{"formula": "hexagonal MoS2(0001) with a cubic ZrRh3(111) overlayer", "xc": "r2SCAN+rVV10", "remark": "this method failed a lab check: work of separation", "work of separation [J/m²]": 1.97}
{"formula": "GaN/Al0.3125Ga0.6875N on ZnO(0001)", "xc": "HSE06 with spin–orbit coupling", "remark": "this method failed a lab check: barrier for holes", "hole barrier from the first layer into the second [eV]": 0.196}
{"formula": "fcc Ni(100)/tetragonal AlGaAs2(001) [zincblende (100)] interface", "xc": "r2SCAN+rVV10 with HSE06 band edges", "remark": "this method failed a lab check: a barrier's change between two metals on one substrate", "electron barrier [eV]": 1.12, "hole barrier [eV]": 0.630}
{"formula": "cubic TaN(100)/rhombohedral RbLuS2(10-14) interface", "xc": "r2SCAN+rVV10 with HSE06 band edges", "remark": "this method failed a lab check: a barrier's change between two metals on one substrate", "electron barrier [eV]": 0.908, "hole barrier [eV]": 2.32}
{"formula": "olivine-type Ca2GeO4(100) with an α-Al(100) overlayer", "xc": "r2SCAN+rVV10", "remark": "this method failed a lab check: work of separation", "work of separation [J/m²]": 0.814}
{"formula": "I4/mmm Sr4As2O(101) on Cmc21 Zn2PN3(100)", "xc": "r2SCAN+rVV10 with HSE06 band edges", "valence offset (film less substrate) [eV]": 2.06, "conduction offset (film less substrate) [eV]": -0.404}
{"formula": "tetragonal Ba4Sb2O(001) with a cubic GaAs(100) overlayer", "xc": "r2SCAN+rVV10", "work of separation [J/m²]": 0.791, "shortest distance across [Å]": 2.66, "interface dipole [eV]": 1.37}
{"formula": "cubic BaSnO3(100) with a monoclinic Ag2SiS3(001) overlayer", "xc": "r2SCAN+rVV10", "work of separation [J/m²]": 0.784, "shortest distance across [Å]": 2.40, "interface dipole [eV]": 0.540}